Simulation summary

We ran DFT-HSE06 on Sn2OF2 (C2/m) and found that its theoretical band gap is 3.13 eV.

We ran G0W0 with spin-orbit coupling on silver magnesium aluminum sulfide (AgMg2AlS4) (I-42m) and found that its theoretical band gap is 4.09 eV.